First-principles data

When a substitutional platinum impurity at the copper site (PtCu) in AuCu$_{2}$InSn$_{4}$ (P-3m1, no. 164) (1 in every 8 substituted) is calculated with r2SCAN, the near-Fermi-level density of states (DOS, window half-width ≈ 0.4 eV) is 0.403 states/eV per atom.
When a neutral Ga vacancy (site 2 of 3) in La2Pd3AuGa4 (P-4m2) (30-atom cell) is calculated with r2SCAN, the near-Fermi-level density of states (DOS, window half-width ≈ 0.4 eV) is 0.631 states/eV per atom.